DFT results

Formula & Space group & System & Method & Remark & Result \\
\hline
ZrO₂:Sr (Pca2₁, 3.12% cation-site substitution, 1.56% of O sites vacant for charge balance) & - & (111) film, -3% biaxial strain, Zr₃₁SrO₆₃ SQS cell, single domain, axis 1 = long axis, axis 3 ∥ P (fluorite reference) & r²SCAN+rVV10 & not checked against measurements & C11 413 GPa; C22 365 GPa; C33 334 GPa; C23 113 GPa; C13 131 GPa; C12 174 GPa \\
β-Si3N4 & P63/m & O on N's site, on the N site with 3 Si neighbours at a mean 1.74 Å, net spin 1 μB at charge -2 and 0 μB at charge -3, in a metastable form at charge -2 & DD-r²SCAN & it has rearranged away from the named sites; one charge is never the lowest (negative U); such values missed their lab check & vertical emission energy for recombination of a conduction band electron with the defect in charge state -2 1.67 eV; vertical absorption energy for exciting an electron from the defect at charge -3 to the conduction band 3.68 eV; vertical photoluminescence energy for hole capture at charge -3 3.27 eV; vertical optical transition energy for hole ionization at q = -2 5.28 eV \\
gas-phase reaction PCl2(NHMe) → PCl2 + NHMe & - & - & a collision-limit estimate on CCSD(T)//PBE0-D3(BJ) & not checked against measurements & log10(k∞,max/s⁻¹) at 200 °C -16.6; log10(k∞,max/s⁻¹) at 300 °C -10.5; log10(k∞,max/s⁻¹) at 400 °C -6.1 \\
Pt_6 cluster on the clean W-terminated WC(0001) surface & - & adsorbed without reacting with the surface & r²SCAN+rVV10 & this method missed its lab check; a larger cell may hold a lower, longer shape & energy of the heaped or upright form less the flat-lying form 1.84 eV \\
gaseous MoEt & - & name: ethylmolybdenum & ωB97M-V//ωB97X-D3(BJ) & - & Mo 5s character of the orbital vacated on vertical ionization 65 %; Mo 4d character of the orbital vacated on vertical ionization 21 %; C 2p character of the orbital vacated on vertical ionization 9 %; RMS radius of the orbital vacated by vertical ionization 1.9 Å \\
organosilicate glass (SiCOH) with CH3/Si = 1/3 (Si₃₀C₁₀O₅₅H₃₀ model) & - & one CO2 molecule, static, min.-energy site, 1 cell, d(center–nearest atom) = 2.87 Å in pristine glass, min. contact d(O···H) = 2.83 Å & r²SCAN+rVV10 & the glass is a bond-switching model & molecular Bader charge -0.02 e; longest intramolecular bond length 1.170 Å; largest shift in position of a host atom 0.19 Å; energy cost of deforming the glass 0.02 eV \\
Cu & Fm3̄m, No. 225 & Al_Cu–F_Cu defect pair, supercell of 108 sites, relaxed pair distance 4.35 Å, unrelaxed 4.37 Å, 1 shared host neighbour & r2SCAN & this method missed its lab check on indium's pairs in Cu and Ag & pair binding energy (positive when binding is favorable) -0.001 eV \\
gaseous TiOBr⁺ & - & singlet, cation of: bromooxotitanium & ωB97X-D3(BJ) & - & Hirshfeld charge of the titanium atom 1.16 e; Hirshfeld charge of the oxygen atom -0.22 e; Hirshfeld charge of the bromine atom 0.07 e \\